DFT (r2SCAN) gives an O atom (bonded to 1 In and 3 Zn; 2.72 Å from the defect) at an O vacancy (charge 0; the missing O was bonded to 2 In and 2 Zn; nearest metals Zn at 1.6 Å, In at 1.7 Å, In at 2.4 Å, Zn at 2.4 Å and Zn at 3.7 Å) in amorphous InGaZnO_x (In/Ga/Zn molar ratio 2/1/3) (remark: such values missed their lab check; a learned potential made the glass) a ¹⁷O quadrupole coupling constant (C_Q) of -2.27 MHz and an electric field gradient asymmetry parameter of 0.73. ωB97M-V/SMD//B3LYP-D4 gives the aqueous cleavage of the Y-O bond of Y(OH)F(H2O)-OY(OH)2(H2O) (a cluster model of Y2O3) by F⁻ (3 further explicit waters, etchant at 1 mol/L, a path on which the metal first binds the new group) (remark: this method missed its lab check; the change with temperature is unreliable; the metal has fewer neighbors than in many solids, so may react far more easily than its film; the metal may hold too few waters; ωB97M-V's barriers on metals are below measured ones; forms with a further bridge, which can be much lower, were left out) a Gibbs free energy barrier at 80 °C (largest rise from the reactants or any preceding minimum) of 46.6 kJ/mol and a per-bond log10 TST rate (rate in s⁻¹) for 1 M etchant at T = 80 °C of 6.0. r2SCAN-D4//PBE0-D3(BJ) gives the gas-phase reaction In(OtBu) → In + OtBu (remark: not checked against measurements; spin-orbit coupling is treated only roughly) a bond dissociation enthalpy at 298 K of 329.2 kJ/mol. DFT (r2SCAN) gives an O atom (bonded to 2 In and 1 Ga; 2.72 Å from the defect) at interstitial H (charge -1; as H on metal; nearest metals In at 1.9 Å, In at 2.0 Å, Zn at 3.1 Å, Zn at 3.2 Å and In at 3.3 Å) in amorphous In-Ga-Zn oxide (In:Ga:Zn = 2:1:2) (remark: such values missed their lab check; a learned potential made the glass; the structure isn't a minimum in HSE06; usually not the lowest form at this charge) a ¹⁷O quadrupole coupling constant (C_Q) of 5.83 MHz and an electric field gradient asymmetry parameter of 0.07. RPBE//r2SCAN+rVV10 gives the reaction O-H* + Hf(NEtMe)4 → O-Hf(NEtMe)3* + HNEtMe (first ligand exchange) on hydroxylated wurtzite ZnO(10-10), with 3.0 terminal OH, 3.0 bridging OH and 3.0 H2O per nm² (1.34 nm² surface cell) (remark: not checked against measurements; includes a rearrangement after desorption) a product desorption energy of -1.21 eV. r2SCAN + Kubo-Greenwood on PBEsol geometries predicts that amorphous Al3Li (melt-quenched, atoms at rest) (remark: this method missed its lab check on glasses; a learned potential made the glass) has a zero-temperature resistivity of 49.3 uOhm cm. r2SCAN+rVV10 gives SiH2Cl2 adsorbed on bare β-Si3N4(0001) (coverage 0.67 per nm², intact) (remark: partly dissociated, with a bond stretched by over 18%; the surface is metastable, as it has a lower form; at best metastable, as a reacted form is lower in r2SCAN+rVV10) an energy cost of deforming the surface to its adsorbed geometry of 1.36 eV, a deformation energy of the adsorbate of 3.77 eV, a ΔE_int of the deformed adsorbate and slab of -8.61 eV, a dispersion component of the adsorption energy from the nonlocal correlation functional of -0.40 eV, a change in zero-point energy upon adsorption of 0.06 eV and a highest adsorbate harmonic frequency of 2366 1/cm. RPBE gives fcc Cu Σ3(112)[1-10] symmetrical tilt grain boundary with Zr solute (Γ = 1/0.63 atoms/nm²) (remark: only its sign in r2SCAN was checked against measurements) a Rice-Wang change in work of separation per solute atom, solute at its most stable site on either fracture surface (negative if embrittling) of 0.38 eV.